Computed values

Within MS-PBEl, hexagonal W2N3 (P63/mmc) ([0001] axis strained by +3.6%, remaining dimensions unchanged) is found to have a density of states within about 0.2 eV of the Fermi level of 0.373 states/eV per atom.

tetragonal ZrCoGe2 (P4/nmm) was studied in vdW-DF2, where its density of states within about 0.2 eV of the Fermi level equals 0.613 states/eV per atom.

Within MS-B86bl, tetragonal SmMnSi (P4/nmm) (remark: doubtful) is found to have a density of states within about 0.2 eV of the Fermi level of 2.151 states/eV per atom, a spin polarisation near the Fermi level of 75.77 % and a largest spin moment on one atom of 5.515 μB.

orthorhombic LaNiO3 (Imma) (under biaxial strain of -4.5% in the (001) plane) was studied in DFT-PBEsol, where its density of states within about 0.2 eV of the Fermi level equals 0.280 states/eV per atom, its energy relative to the unstrained cell equals 45.03 meV/atom and its mean in-plane stress, positive in tension equals -15.57 GPa.

Within DFT (LDA), rhombohedral Zr2Co3Ni (R-3m) ((10-10) biaxial strain, ε∥ = +1.5%, ε⊥ = 0) is found to have a density of states within about 0.2 eV of the Fermi level of 1.321 states/eV per atom.

Within DFT-r2SCAN, B2 RhAl (Pm-3m) (+0.75% biaxial strain in the (001) plane) is found to have a density of states within about 0.2 eV of the Fermi level of 0.283 states/eV per atom, a mean Fermi velocity of 5.557 10⁵ m/s, an energy relative to the unstrained cell of 1.631 meV/atom and a mean in-plane stress, positive in tension of 2.834 GPa.

orthorhombic Co2N (Pnnm) was studied in DFT-r2SCAN, where its density of states within about 0.2 eV of the Fermi level equals 0.811 states/eV per atom.

rhombohedral Cu4Al (R-3m) (sheared by +5.4% between the [0001] and [11-20] axes) was studied in LAK, where its density of states within about 0.2 eV of the Fermi level equals 0.303 states/eV per atom.

cubic DyAgCu4 (F-43m) was studied in DFT-PBEsol, where its density of states within about 0.2 eV of the Fermi level equals 1.446 states/eV per atom, its spin polarisation near the Fermi level equals -60.91 % and its largest spin moment on one atom equals 4.766 μB.

Within DFT-r2SCAN, rhombohedral LaPdCuGa (R3m) is found to have a density of states within about 0.2 eV of the Fermi level of 0.628 states/eV per atom and a mean Fermi velocity of 4.684 10⁵ m/s.

Within PBEsol+SOC, orthorhombic ScNiC2 (Amm2) is found to have a density of states within about 0.2 eV of the Fermi level of 0.360 states/eV per atom.

rhombohedral PdCo3GeSi3 (R3) (under 10 GPa) was studied in DFT-r2SCAN, where its density of states within about 0.2 eV of the Fermi level equals 0.408 states/eV per atom.

Within DFT-HSE06, tetragonal La2Zn5Al3 (P-4m2) (under 1.5 GPa) (remark: doubtful) is found to have a density of states within about 0.2 eV of the Fermi level of 0.316 states/eV per atom.

orthorhombic TaNb7 (Immm) was studied in DFT-HSE06, where its density of states within about 0.2 eV of the Fermi level equals 1.216 states/eV per atom.

Within r²SCAN+SOC, monoclinic Ru7Al3 (C2/m) is found to have a density of states within about 0.2 eV of the Fermi level of 0.706 states/eV per atom.

tetragonal WSi (P4/nmm) was studied in DFT-PBEsol, where its density of states within about 0.2 eV of the Fermi level equals 0.235 states/eV per atom, its mean Fermi velocity equals 4.780 10⁵ m/s, its shear modulus (Hill average) equals 171.4 GPa, its Young's modulus (Hill average) equals 420.3 GPa, its elastic constant C11 equals 394.8 GPa and its elastic constant C12 equals 182.1 GPa.

Within AM05, V2B (I4/mcm) (at 5 GPa) is found to have a density of states within about 0.2 eV of the Fermi level of 0.602 states/eV per atom.

cubic Ta3Zn (Pm-3n) (lattice fixed to that of Ta3Au) was studied in DFT (LDA) (remark: doubtful), where its density of states within about 0.2 eV of the Fermi level equals 1.319 states/eV per atom.

Within DFT-HSE06, hexagonal MoC (P63/mmc) is found to have a density of states within about 0.2 eV of the Fermi level of 0.281 states/eV per atom, a mean Fermi velocity of 5.217 10⁵ m/s and an energy relative to the WC type structure of 234.6 meV/atom.

Within LAK, tetragonal Co2TiSi2 (I4/mmm) is found to have a density of states within about 0.2 eV of the Fermi level of 0.464 states/eV per atom.

cubic Cu3BiSe4 (P-43m) was studied in r²SCAN+rVV10, where its density of states within about 0.2 eV of the Fermi level equals 0.587 states/eV per atom.

orthorhombic Sc2TaCo (Imm2) was studied in DFT-r2SCAN, where its density of states within about 0.2 eV of the Fermi level equals 0.719 states/eV per atom, its mean Fermi velocity equals 3.050 10⁵ m/s, its shear modulus (Hill average) equals 58.24 GPa, its Young's modulus (Hill average) equals 147.0 GPa, its Poisson's ratio (Hill average) equals 0.262 and its longitudinal speed of sound in a polycrystal equals 4.894 km/s.

trigonal IrRu4Ag (P3m1) (lattice fixed to that of IrCo4Ag) was studied in PBEsol+SOC, where its density of states within about 0.2 eV of the Fermi level equals 0.761 states/eV per atom.

trigonal Sn2TaSe4Te2 (P3m1) was studied in DFT-HSE06, where its density of states within about 0.2 eV of the Fermi level equals 0.250 states/eV per atom.

trigonal CaMgCu2As2 (P-3m1) (lattice fixed to that of CaMgCu2P2) was studied in DFT-PBEsol, where its density of states within about 0.2 eV of the Fermi level equals 0.085 states/eV per atom.

monoclinic V2Ta2Mo3 (C2/m) was studied in DFT-r2SCAN, where its density of states within about 0.2 eV of the Fermi level equals 0.727 states/eV per atom.

orthorhombic K2BaIrO5 (Immm) (under biaxial strain of -0.5% in the (001) plane) was studied in SG4, where its density of states within about 0.2 eV of the Fermi level equals 0.693 states/eV per atom, its energy relative to the unstrained cell equals 0.662 meV/atom and its mean in-plane stress, positive in tension equals -1.141 GPa.

tetragonal Co8Pt (I4/mmm) was studied in DFT-r2SCAN, where its density of states within about 0.2 eV of the Fermi level equals 0.743 states/eV per atom, its spin polarisation near the Fermi level equals -65.82 %, its shear modulus (Hill average) equals 101.7 GPa, its Young's modulus (Hill average) equals 261.2 GPa, its elastic constant C11 equals 364.7 GPa and its elastic constant C12 equals 68.98 GPa.

Within DFT-PBEsol, BaSrCdLaTe4 (P2/m) is found to have a density of states within about 0.2 eV of the Fermi level of 0.529 states/eV per atom, a shear modulus (Hill average) of 17.56 GPa, a Young's modulus (Hill average) of 45.59 GPa, a Poisson's ratio (Hill average) of 0.298, a longitudinal speed of sound in a polycrystal of 3.208 km/s and a transverse speed of sound in a polycrystal of 1.721 km/s.

Within DFT-r2SCAN, tetragonal ErLa2O4Cl (P4/mmm) (remark: not the ground state; doubtful: the run may have ended in a false, metastable or unconverged electronic or spin state) is found to have a density of states within about 0.2 eV of the Fermi level of 0.686 states/eV per atom and a spin polarisation near the Fermi level of -100 %.

tetragonal Ni3In4Sn (P4mm) was studied in WC (remark: doubtful), where its density of states within about 0.2 eV of the Fermi level equals 0.483 states/eV per atom.

Within DFT-r2SCAN, tetragonal SrMnZnAs (P4/nmm) (lattice fixed to that of SrMnZnP) is found to have a density of states within about 0.2 eV of the Fermi level of 0.499 states/eV per atom, a spin polarisation near the Fermi level of -21.99 % and a largest spin moment on one atom of 2.235 μB.